Simulation summary

Crystal  Symmetry  Case  Method  Remark  Result
single Zn adatom on uncoated TaC(100)  -  -  r2SCAN+rVV10  this method missed its lab check on metal adatoms  adatom adsorption energy, E_ads = E(slab+atom) − E(slab) − E(atom) -0.673 eV
Q³ α-cristobalite SiO2(101) surface (4.9 SiOH nm⁻²)  -  band of the torsion of OH bonded to Si (mixed with the rock of CH3 bonded to C; the higher in wavenumber of 2 such; one mode per cell) at the reacting site after the step O-H* + SiMe3(NEt2) → O-SiMe2(NEt2)* + CH4, simulation cell of 1.6 nm²  r2SCAN+rVV10  not checked against measurements; the product may have lower forms  out-of-plane IR intensity per cell 10 km/mol
bimolecular gas-phase addition step HCOOH + WO2Cl2 → WO(HCOO)(OH)Cl2  -  -  CCSD(T)//ωB97X-D3(BJ)  not checked against measurements  ΔrH(298 K) -40.3 kJ mol⁻¹
α-Al2O3  R-3c  Hg on Al's site, charge 0, spin 1/2, about C1 symmetry, nucleus: Al with 6 O at 1.84 to 1.97 Å, 1.89 Å from the atom with the most spin  r2SCAN on HSE06 geometries  -  ²⁷Al CQ -2.84 MHz; net spin within the atom's Voronoi cell -0.003 electrons